Calculated properties

rutile TiO2 with 3 P for Ti and 1 Li for Ti in 16 formula units (lowest arrangement found, stress-free, space group P1, the ideal rutile cell's axes a ≤ b) was studied in PBEsol on r2SCAN+rVV10 geometries (remark: not checked against measurements; the rutile cell can't hold a distortion that may lower it), where its average BEC of P along a equals 4.14 e, its average P Born charge Z* parallel to b equals 4.23 e, its mean cc component of the Born effective charge tensor of P equals 4.93 e, its average BEC of O along a equals -2.39 e, its average O Born charge Z* parallel to b equals -2.42 e and its mean cc component of the Born effective charge tensor of O equals -3.01 e.